Calculated properties

With DFT-PBEsol, we obtain for VNi4Al (space group C2/m) (remark: doubtful: it relaxed to a cell whose proportions differ from the given one's by over 8%) a cell volume per atom of 11.1 Å^3/atom.